First-principles data

At the transition-state theory on r²SCAN+rVV10 (no better than guessing on published processes) level, the initial uptake of bis(ethylbenzene)molybdenum after the inhibitor ethanol (100 Pa; a full layer wherever it stays) on Mo(110) (bare) against a-Si$_3$N$_4$ terminated by NH$_2$ at 4.3 per nm² and NH at 4.3 per nm² (precursor partial pressure 10 Pa) (remark: this method missed its lab check on sticking probabilities; first steps on ideal surfaces, not a film's selectivity; one patch of a glass that a learned potential made; the slab has a lower form; this approach missed its lab check on selectivity; uptake on Mo(110) is rough; uptake on Si3N4 is rough) shows a log10 of the Mo(110)/Si$_3$N$_4$ uptake rate ratio at 150 °C of 7.6, a log10 of the Mo(110)/Si$_3$N$_4$ uptake rate ratio at 250 °C of 6.3 and a log10 of the Mo(110)/Si$_3$N$_4$ uptake rate ratio at 350 °C of 5.4.